Simulation summary

Calculations on K2TlCeBr6 (P21/c) with r²SCAN+U yield an average Bader volume of K of 23.4 Å3, an average Bader volume of Tl of 33.3 Å3, an average Bader volume of Ce of 21.0 Å3 and an average Bader volume of Br of 45.1 Å3. With r²SCAN+rVV10 shifted to the HSE06 gap, we obtain for AlSbSe3 (Cmc21, No. 36) a long-wavelength limit of the optical refractive index n_∞ of 2.99, an electronic dielectric constant of 8.93, a n at 589 nm of 3.53, a static electronic birefringence of 0.161, a birefringence at 589 nm of 0.291 and an E_onset (direct absorption, α = 1/μm) of 2.20 eV. With DFT (r2SCAN), we obtain for RbNb4Cl11 (Pmma, No. 51) a Rb 4p electron count per atom (filled states) of 6.0, a barycentre of the filled part of the Rb 4p band referenced to the valence band edge E_v of -11.57 eV, a Nb 4d electron count per atom (filled states) of 3.8, a barycentre of the filled part of the Nb 4d band referenced to the valence band edge E_v of -3.01 eV, a Cl 3p electron count per atom (filled states) of 5.3 and a barycentre of the filled part of the Cl 3p band referenced to the valence band edge E_v of -4.77 eV. Calculations on K3NiO2 (P42/mnm, No. 136) with r²SCAN shifted to the HSE06 gap yield a long-wavelength limit of the optical refractive index n_∞ of 1.73, an electronic dielectric constant of 3.00, a n at 589 nm of 1.78, a static electronic birefringence of 0.064, a birefringence at 589 nm of 0.077 and an Abbe number (ν_d) of 21.